Formula	Symmetry	Method	Formation energy [eV atom⁻¹]
Heusler ScPd2In	Fm-3m	DFT-r2SCAN	-0.9
GaNiCa	P4/nmm, no. 129	DFT-PBEsol	-0.4